Compound, Space group, Case, Theory, Remark, Result
Ba2WO5, "Pnma, No. 62", "substitutional phosphorus impurity at the oxygen site (site 3 of 4), 1-in-20 replacement", SOGGA, doubtful: it includes the strain energy of another functional's geometry, substitution energy 6.4 eV
PtPS, "P213, No. 198", -, rev-vdW-DF2, -, density of states within about 0.4 eV of the Fermi level 0.489 states/eV per atom